First-principles data

Task: estimate the optB88-vdW result for lithium silver lutetium telluride (LiAgLu2Te4) (P2/m, monoclinic) (remark: doubtful: it includes the strain energy of another functional's geometry).
Answer: energy of mixing ΔE_mix (reference states: LiLuTe2 and AgLuTe2, both in space group P-3m1) 2.197 meV atom⁻¹

Q: What does optB88-vdW give for lithium silver lutetium telluride (LiAg3Lu4Te8) (P-3m1, trigonal) (remark: doubtful: it includes the strain energy of another functional's geometry)?
A: The energy of mixing ΔE_mix (reference states: LiLuTe2 and AgLuTe2, both in space group P-3m1) is 3.470 meV atom⁻¹.